Simulation summary

According to DFT-r2SCAN, an O atom (neighbours Ga at 1.84 Å (which has 3 O), Ga at 1.89 Å (4 O), Ga at 1.99 Å (5 O); 2.83 Å from the defect) at an O vacancy (charge +1; the missing O was bonded to 3 Ga; nearest metals Ga at 1.8 Å, Ga at 1.8 Å, Ga at 2.0 Å, Ga at 3.3 Å and Ga at 3.5 Å) in amorphous ternary oxide containing indium and gallium in a mole ratio of 1 to 5 (remark: a learned potential made the glass; this form is never the stable one in HSE06) has a net s spin on the atom (in its PAW sphere) of 0.006 electrons and a net p spin on the atom (in its PAW sphere) of 0.047 electrons. At the DFT-r2SCAN level, a Ga atom (neighbours O at 1.80, 1.89 and 1.90 Å; nearest metal Zn at 2.66 Å; 1.83 Å from the defect) with the most spin in its sphere at an O vacancy holding one H (charge 0; as H on metal; the missing O was bonded to 1 Ga and 3 Zn; nearest metals Zn at 1.7 Å, Ga at 1.8 Å, Zn at 2.0 Å, In at 3.2 Å and Ga at 3.5 Å) in a-In–Ga–Zn–O with cation ratio In:Ga:Zn = 3:2:1 (remark: a learned potential made the glass; this form is never the stable one in HSE06) shows a net s spin on the atom (in its PAW sphere) of 0.084 electrons, a net p spin on the atom (in its PAW sphere) of 0.112 electrons and a net d spin on the atom (in its PAW sphere) of 0.010 electrons.